Calculated properties

compound & space group & functional & remark & result \\
\hline
BaPtSn & P$\bar{6}$m2 & OFR2 & - & V/N 28.9 Å³ per atom \\
Ag$_{2}$PbI$_{4}$ & C2/m & GFN1-xTB (tight binding) & doubtful: it relaxed to a cell whose proportions differ from the given one's by over 8% & harmonic mean of the directional hole effective masses 0.673 mₑ; G$_{H}$ 7.71 GPa; polycrystalline Young's modulus (Hill) 20.98 GPa; Poisson's ratio (Voigt–Reuss–Hill average) 0.360; polycrystalline longitudinal elastic wave velocity v$_{l}$ 2.421 km s⁻¹ \\